Computed values

Task: estimate the r²SCAN molecular dynamics result for the recoil ejection of F from the surface of silicon (100) (clean p(2×2) asymmetric-dimer starting surface, HF uptake 6.8 nm⁻²) (kick along the outward normal to the F atom, which has 1 F-Si bond to the surface and is outermost, 1.18 nm² cell at 0 K, one trajectory after a recoil of 7.334 eV, the departing fragment being the kicked atoms with any ligands that hung on them, less any that have broken away).
Answer: F_max, restoring force on the departing fragment 4.47 eV/Å and rise of the leaving fragment at the point of greatest force pulling it back 0.53 Å

Task: estimate the r²SCAN molecular dynamics result for the recoil ejection of Al2Cl6 from the surface of (111) surface of aluminum, initially bare, with 14.5 chlorine atoms added per square nanometer (kick along the outward normal to the group Al2Cl6 as a whole, which has 1 Al-Cl bond to the surface and whose Al lies 1.21 Å below the highest atom, 0.83 nm² cell at 0 K, one trajectory after a recoil of 4.544 eV, the departing fragment being the kicked atoms with any ligands that hung on them, less any that have broken away) (remark: the fragment may still share charge with the slab where its flight was stopped).
Answer: F_max, restoring force on the departing fragment 2.03 eV/Å and rise of the leaving fragment at the point of greatest force pulling it back 1.25 Å

Q: What does r²SCAN molecular dynamics give for the recoil ejection of In from the surface of reconstructed a-InGaZnO₄ surface with OH (kick along the outward normal to the In atom, which has 6 In-O bonds to the surface and lies 2.19 Å below the highest atom, 1.16 nm² cell at 0 K, one trajectory after a recoil of 10.3 eV, the departing fragment being the kicked atoms with any ligands that hung on them, less any that have broken away) (remark: may be off, as the trajectory didn't conserve energy well; a learned potential made the glass)?
A: The F_max, restoring force on the departing fragment is 4.07 eV/Å and the rise of the leaving fragment at the point of greatest force pulling it back is 0.66 Å.

Q: What does r²SCAN molecular dynamics give for the recoil ejection of Zr from the surface of monoclinic ZrO₂(1̄11), starting from the bare surface, with 2 F put in place of O at 3.0 per nm² (kick along the outward normal to the Zr atom, which has 4 Zr-O and 3 Zr-F bonds to the surface and lies 1.76 Å below the highest atom, 1.33 nm² cell at 0 K, one trajectory after a recoil of 20.15 eV, the departing fragment being the kicked atoms with any ligands that hung on them, less any that have broken away)?
A: The F_max, restoring force on the departing fragment is 8.66 eV/Å and the rise of the leaving fragment at the point of greatest force pulling it back is 2.21 Å.

Task: estimate the r²SCAN molecular dynamics result for the recoil ejection of HfF5 from the surface of rearranged form of amorphous HfO2 with F, then modified (O replaced by 2 F: 5.0 per nm²) (kick along the outward normal to the group HfF5 as a whole with ligands that it shared with its neighbours, which has 2 Hf-F and 4 F-Hf bonds to the surface and whose Hf lies 1.82 Å below the highest atom, 1.19 nm² cell at 0 K, one trajectory after a recoil of 7.741 eV, the departing fragment being the kicked atoms with any ligands that hung on them, less any that have broken away) (remark: may be off, as the trajectory didn't conserve energy well; a learned potential made the glass).
Answer: F_max, restoring force on the departing fragment 5.95 eV/Å and rise of the leaving fragment at the point of greatest force pulling it back 0.51 Å